Simulation summary

COTe (R3m)
functional: HSE06+D3
elastic tensor component C33: 22.45 GPa
elastic tensor component C44: 1.70 GPa
ν_VRH: 0.230

tetragonal Ta₃PdAu₂ (P4/mmm)
functional: PBEsol
elastic tensor component C33: 329.3 GPa
elastic tensor component C44: 129.6 GPa
ν_VRH: 0.329
longitudinal acoustic velocity (polycrystalline average): 4.371 km/s
S-wave velocity of the polycrystalline material: 2.205 km/s
Debye temperature from elastic constants: 288.9 K

trigonal Ca₂Ni₃ (P-3m1)
functional: PBEsol
elastic tensor component C33: 49.75 GPa
elastic tensor component C44: 8.65 GPa
ν_VRH: 0.273

ZnIn2Se4 (P-42m)
functional: LDA
elastic tensor component C33: 64.81 GPa
elastic tensor component C44: 32.11 GPa
ν_VRH: 0.302
longitudinal acoustic velocity (polycrystalline average): 3.671 km/s
S-wave velocity of the polycrystalline material: 1.956 km/s
Debye temperature from elastic constants: 220.8 K